Calculated properties

Q: What does DFT (PBEsol) give for GaPdMg₄ [I422]?
A: The density of states within about 0.2 eV of the Fermi level is 0.331 states/eV per atom.